DFT results

With r2SCAN+rVV10, we obtain for a slab model of the monoclinic HfO2 (001) surface (P21/c, free-standing, 4 cation layers) (lateral cell dimensions optimized, as-cut areas used, no adsorbates) (remark: not checked against measurements; the film left that phase as it relaxed, and what it became depends on the search) an average bond length of 2-fold coordinated surface O of 1.97 Å, a mean QTAIM charge of surface O with 2 nearest-neighbour cations of -1.23 e, an average bond length of 4-fold coordinated surface O of 2.21 Å and a mean QTAIM charge of surface O with 4 nearest-neighbour cations of -1.36 e.
With r2SCAN+rVV10, we obtain for a slab model of the monoclinic Hf0.5Zr0.5O2 (-101) surface (P21/c, free-standing, 8 cation layers) (alternating Hf and Zr planes, 1 O adsorbed as peroxide on each surface per 35 Å² cell) (remark: not checked against measurements) a ⟨dM–O⟩ for μ_2-O at the lower-E_vac surface of 1.99 Å, an average QTAIM atomic charge of O coordinated to 2 cations at the surface with the lower vacuum level of -1.23 e, a ⟨dM–O⟩ for μ_3-O at the lower-E_vac surface of 2.07 Å, an average QTAIM atomic charge of O coordinated to 3 cations at the surface with the lower vacuum level of -1.30 e, a mean bond length of peroxide O bound to 2 cations (at the face with the lower vacuum level) of 2.21 Å and a mean Bader charge of peroxide O bound to 2 cations (at the face with the lower vacuum level) of -0.69 e.
Calculations on a slab model of the monoclinic ZrO2 (-111) surface (P21/c, free-standing, 5 cation layers) (surface peroxide formed by adding 1 O to each face of the 44 Å² cell) with r2SCAN+rVV10 (remark: not checked against measurements) yield an average bond length of 2-fold coordinated surface O of 1.98 Å, a mean QTAIM charge of surface O with 2 nearest-neighbour cations of -1.20 e, an average bond length of 3-fold coordinated surface O of 2.11 Å, a mean QTAIM charge of surface O with 3 nearest-neighbour cations of -1.32 e, an average bond length of 4-fold coordinated surface O of 2.22 Å and a mean QTAIM charge of surface O with 4 nearest-neighbour cations of -1.36 e.